Calculated properties

r2SCAN gives CoU2S5 (C2/c, No. 15) a μ0M of 0.37 T and a spin polarization P at the Fermi energy of 100 %.